Simulation summary

* amorphous SiO2 (4.1 OH per nm²) after chemisorption of molybdenocene dihydride (MoCp2H2) as O-MoH(C5H5)2* at O-H* sites with release of H2, reaction MoH(C5H5)2* + H2 → MoH2(C5H5)2* + H* (with that H on an atom that held the fragment, and then MoC10H12 leaves to the gas), supercell area of 1.45 nm²: rev-vdW-DF2//r2SCAN+rVV10 (remark: not checked against measurements; one patch of a glass that a learned potential made; the precursor's own reaction is doubtful; the slab has a lower form) reaction energy from the separated reactants to the adsorbed products -0.24 eV, energy of the separated products relative to the separated reactants 0.86 eV, product desorption energy 1.10 eV
* bare (100) face of TiN, reaction [C2H5S]* + Ru(EtCp)2 → EtCp* + [C2H5S]Ru(EtCp) (Ru(EtCp)2 = bis(ethylcyclopentadienyl)ruthenium) at a full inhibitor layer of diethyl sulfide (bound by Et2S → C2H5S* + C2H5*; 2.2 per nm²), supercell area of 1.78 nm²: rev-vdW-DF2//r2SCAN+rVV10 (remark: not checked against measurements) reaction energy from the separated reactants to the adsorbed products 0.85 eV
* m-HfO2(-111) with surface hydroxyls present as bridging OH (2.3 nm⁻²) and terminal OH (2.3 nm⁻²), reaction C3H9OSi* + H* → C3H10OSi at a full inhibitor layer of (dimethylamino)trimethylsilane (bound by SiMe3(NMe2) + H* → SiC3H9* + C2H7N; 3.1 per nm²), supercell area of 1.31 nm²: ωB97M-V//r2SCAN+rVV10 (remark: r2SCAN+rVV10 missed its lab check on layers' densities and losses) reaction energy before product desorption 0.69 eV, E_rxn, separated final state 2.09 eV, product desorption energy 1.40 eV